Calculated properties

* isolated neutral C–Cl diatomic system, ΔE = E_pair − ΣE_atom, lowest electronic state identified: scalar-relativistic r2SCAN (remark: not checked against measurements) E_int at R = 0.1 Å 7736.4 eV, E_int at R = 0.125 Å 5444.5 eV, E_int at R = 0.15 Å 4037.1 eV, E_int at R = 0.2 Å 2447.8 eV, E_int at R = 0.25 Å 1584.5 eV, E_int at R = 0.3 Å 1061.8 eV